## TiV₅W₄ (P4/mmm, #123)
r2SCAN results
interband ε2 (3 eV): 20
interband ε2 (5 eV): 19

## Pd₆AuBi₂ (C2/m, #12)
r2SCAN results
calculated band gap with spin-orbit coupling: 0.00 eV

## La6AuS5 (C2/m)
r2SCAN+rVV10 results
states at the Fermi level: 0.54 per eV per atom

## C36 TiCo2 (P63/mmc)
r2SCAN results
net magnetic moment: 0.67 μB/atom

## Fe₃NiPd₁₂ (P4/mmm, #123)
r2SCAN results
magnetisation: 0.78 T
spin polarisation at Fermi level: -57 %

## CaLaNi2Al4 (Amm2)
r2SCAN results
volume: 19.3 Å³/atom

## Sr₃O₂(AsO₄) (Cmc2₁, #36)
r2SCAN results
elastic constant (C44): 36.5 GPa
elastic constant (C55): 37.7 GPa
elastic constant (C66): 17.5 GPa

## Hf₂NbAl (P4/mmm, #123)
r2SCAN results
field gradient Vzz (Hf): -11.4 ×10²¹ V/m²
field gradient's asymmetry (Hf): 0.64
quadrupole coupling size (Hf): 931 MHz
highest NQR line (Hf): 191 MHz
field gradient Vzz (Nb): -2.48 ×10²¹ V/m²
field gradient's asymmetry (Nb): 0.62

## Zr₄Ni₂Ga₅ (P2/m, #10)
r2SCAN results
mean interband ε2 from 800 to 2500 nm: 36

## Y₂Ta₄Zn₃N₃ (C2/c, #15)
r2SCAN results
states at Fermi level with spin-orbit coupling: 0.45 per eV per atom
cohesive energy with spin-orbit coupling: 5.61 eV/atom

## LiBi₂TaS₆ (R3, #146)
r2SCAN results
mean Bader charge (Li): 0.90 e
mean Bader charge (Bi): 1.43 e
mean Bader charge (Ta): 2.23 e
mean Bader charge (S): -1.00 e

## Ca₂Pt₂Ag (Immm, #71)
r2SCAN results
states at the Fermi level per eV per atom of its element (Ca 3d): 0.18
states at the Fermi level per eV per atom of its element (Pt 5d): 0.19
states at the Fermi level per eV per atom of its element (Ag 4d): 0.057

## C₁₄H₁₇N₃ (P1̄, #2)
HSE06 results
calculated band gap: 3.48 eV

## C₆H₂₀N₃O₈P (P2₁, #4)
r2SCAN+rVV10 results
mean electron effective mass: 27.00 m_e

## Sc₃Pt (Pnma, #62)
r2SCAN results
mean Bader charge (Pt): -3.30 e

## LaMgAg₂ (P6₃/mmc, #194)
r2SCAN results
elastic constant (C11): 90.2 GPa
elastic constant (C12): 45.8 GPa
elastic constant (C13): 46.7 GPa
elastic constant (C33): 83.0 GPa
elastic constant (C44): 24.8 GPa

## ScPdAgIn (F4̄3m, #216)
r2SCAN results
colour CIELAB (L*): 70
colour CIELAB (a*): 12
colour CIELAB (b*): 11
colour CIELAB (C*): 16

## NH₄MgPO₄·6H₂O (Pmn2₁, #31)
r2SCAN+rVV10 results
distance to the next valence band: 0.00 eV

## CsInCl₄ (I4₁/a, #88)
r2SCAN+rVV10 results
quadrupole coupling size (In): 30.0 MHz
highest NQR line (In): 5.01 MHz
field gradient Vzz (Cl): 16.6 ×10²¹ V/m²
field gradient's asymmetry (Cl): 0.04
quadrupole coupling size (Cl): 32.8 MHz
highest NQR line (Cl): 16.4 MHz

## Ca₂AgGa₂ (C2/m, #12)
r2SCAN results
elastic constant (C11): 71.8 GPa
elastic constant (C12): 38.4 GPa
elastic constant (C13): 36.2 GPa
elastic constant (C22): 89.3 GPa
elastic constant (C23): 28.5 GPa
elastic constant (C33): 76.4 GPa

## Ta₃Cr₃C (Fd3̄m, #227)
r2SCAN results
states at Fermi level with spin-orbit coupling: 0.14 per eV per atom
cohesive energy with spin-orbit coupling: 6.02 eV/atom

## Ag₃Mn₃VS₈ (R3̄m, #166)
r2SCAN+SOC results
orbital moments (spins along c, Ag): 0.009 μB
orbital moments (spins along c, Mn): -0.001 μB
orbital moments (spins along c, V): -0.042 μB
orbital moments (spins along a, Ag): 0.012 μB
orbital moments (spins along a, Mn): -0.002 μB
orbital moments (spins along a, V): -0.035 μB

## Ba2SrCo2O6 (R-3m)
r2SCAN+U results
Curie Weiss temperature: -99 K

## Zr₂V₃Ru (P6₃/mmc, #194)
r2SCAN results
reflectance (450 nm): 57 %
reflectance (550 nm): 60 %
reflectance (633 nm): 62 %
reflectance (650 nm): 64 %

## Sr2SnGe2 (Cmmm)
r2SCAN results
electrons per atom (filled shells, Ge 4p): 3.3
band centre from the Fermi level (filled shells, Ge 4p): -2.75 eV

## Mg₃HgO₄ (Pmn2₁, #31)
HSE06 results
calculated band gap: 2.57 eV

## K₃Li₃MgI₈ (R3̄m, #166)
r2SCAN+rVV10 results
nearest neighbours (Mg–I): 2.97 Å
nearest neighbours (Li–I): 3.03 Å
nearest neighbours (K–I): 3.43 Å

## ScHfAg2Sn2 (P3m1)
r2SCAN results
colour CIELAB (L*): 76
colour CIELAB (a*): 2
colour CIELAB (b*): 2
colour CIELAB (C*): 3

## Cs₂Ag₂TiTe₄ (C222, #21)
r2SCAN+rVV10 results
volume: 35.2 Å³/atom

## Y3MnO7 (C2221)
r2SCAN+U results
mean electron effective mass: 1.90 m_e

## C7H7NS4W (P-1)
r2SCAN+SOC results
valence spin splitting: 0.00 meV
valence spin splitting coefficient α: 0.00 eV Å
conduction spin splitting: 0.00 meV
conduction spin splitting coefficient α: 0.00 eV Å

## Rh₂PtInB (P4/mmm, #123)
r2SCAN results
interband ε2 (3 eV): 9.0
interband ε2 (5 eV): 7.9